DFT-LDA predicts that Mo<sub>5</sub>V (space group #65) has a modulus of rigidity (G) of 122 GPa and a Young's modulus E of 319 GPa.
r2SCAN+rVV10 gives the (10-11) face of ZnCeLiAs<sub>2</sub> (space group #156) (remark: may be polar) a γ<sub>surf</sub> of 0.69 J m⁻².
DFT (r2SCAN) predicts that interstitial fluorine (F<sub>i</sub>) in PbO<sub>2</sub> (space group #62) (remark: with one O atom pushed out of its site) has a relaxation volume Ω<sub>rel</sub> of an interstitial fluorine atom of 17.0 Å3.
r2SCANh gives Sn<sub>8</sub>Mg<sub>16</sub>Ge<sub>8</sub>AsP<sub>31</sub> (space group #1) a mean atomic volume of 23.5 Å³ per atom.
r2SCAN+U gives the (001) surface of triclinic CuWO4 (space group P-1) a γ<sub>surf</sub> of 0.44 J m⁻².
r2SCAN+rVV10 predicts that Bi<sub>2</sub>Ge<sub>3</sub>S<sub>6</sub> (space group #160) has a bulk modulus B of 31 GPa.
r2SCAN+rVV10 predicts that Tm6Cu2Al (space group Immm) (remark: 4f moments left out) has a net spin moment of 0.00 μB/atom.
r2SCAN+rVV10 gives TiSb<sub>2</sub> (space group #140) a net spin moment of 0.00 μB/atom.
DFT (r2SCAN) gives a dilute Ru dopant in ZrSi<sub>2</sub> (space group #63) a Ru solution enthalpy of 0.76 eV, a solution energy of Ru referenced to its chemical potential at saturation of 2.46 eV and a change in crystal volume on incorporating a single ruthenium impurity of -5.5 Å3.
DFT (r2SCAN) gives the (10-1) face of CdHg<sub>11</sub>Cs<sub>12</sub>Sb<sub>12</sub>Se<sub>36</sub> (space group #8) (remark: may be polar) a γ<sub>surf</sub> of 0.24 J m⁻².
r2SCAN+rVV10 predicts that Al<sub>5</sub>Ba (space group #191) has a ΔH<sub>f</sub> of -0.16 eV atom⁻¹.
DFT (PBEsol) gives Zn<sub>16</sub>SbSe<sub>15</sub> (space group #8) a net spin moment of 0.00 μB/atom.
DFT-LDA predicts that MoTaN (space group #129) has a modulus of rigidity (G) of 191 GPa and a Young's modulus E of 483 GPa.
the study of doping limits (r2SCAN+rVV10, against HSE06's band edges) predicts that Ga<sub>2</sub>AgLiTe<sub>4</sub> (space group #82) has an n-type dopability limit below the conduction-band minimum (CBM) of 0.91 eV and a p-type pinning level E<sub>pin</sub> − E<sub>VBM</sub> of -0.01 eV.
HSE06+TS (on r2SCAN+U+rVV10's structures) predicts that Ni<sub>5</sub>Te<sub>4</sub>O<sub>12</sub>Br<sub>2</sub> (space group #15) (scheme: MBD-FI, parts: layers) has an exfoliation energy per unit area (HSE06+TS-vdW) of 27.3 meV/Å².
r2SCAN+rVV10 gives Bi<sub>2</sub>HgAc (space group #129) a ΔH<sub>f</sub> of -0.63 eV atom⁻¹.